HSE06@PBE predicts that AgLa$_3$S$_7$Sn [P6$_3$] has a calculated direct band gap of 3.299 eV.
PET-OMAD-S (machine-learned potential) gives C$_3$GeSi$_4$ [Cm] (uniaxially strained by -2% along [001]) an average volume per atom of 12 Å³/atom.
DFT (PBEsol) predicts that Nb3TiO8 [P2/m] (+0.75% uniaxial strain along [001]) has a maximum first-shell bond length around niobium of 2.062 angstrom and a mean transverse strain ε$_{trans}$ of -0.306 %.
Measurements on NaS (P-62m) find a formation enthalpy of -48.1 kcal/mol (298 K). DFT (PBE) gives NaS [Pm-3m] a formation energy from the elements of -0.5 eV/atom.